Within GW (G0W0@PBE), zinc-blende BN is found to have a calculated band gap of 6.08 eV. Measurements on it find a band gap of 6.4 eV (cubic).
CsCl-type InLa [Pm-3m] was studied in r2SCAN, where its calculated band gap equals 0.00 eV.
Within r2SCAN, fluorite-type Ga<sub>2</sub>Au (at 10 GPa) is found to have a calculated band gap of 0.00 eV. Experiment gives Ga2Au (CaF2 type, Fm-3m) at ambient pressure a band gap of 0 eV (a metal, no gap).
Zn<sub>5</sub>La [P6/mmm] was studied in PBE, where its calculated band gap equals 0.00 eV.
rock-salt NaCl was studied in HSE06@PBE, where its calculated band gap equals 6.47 eV. In experiments on it, the band gap is 8.5 eV (rock-salt, approximate).
Within HSE06@PBE, Cs2TeI6 [Fm-3m] (+2.4% biaxial strain in the (001) plane) is found to have a calculated band gap of 1.71 eV. In experiments on unstrained Cs2TeI6 (Fm-3m), the band gap is 1.5 eV (indirect).
Na3As-type Na<sub>3</sub>P was studied in HSE06@PBE, where its calculated band gap equals 1.15 eV.
Within PBE, HfWTiC3 [P3m1] (on the lattice of HfWVC3) is found to have a calculated band gap of 0.00 eV.